Computed values

## ScAl3Se6 [P-31c]
r²SCAN results
cell volume per atom: 33 Å³ per atom

## tetragonal AsSb$_3$Zn$_2$ [No. 76]
r²SCAN results
cell volume per atom: 29 Å³ per atom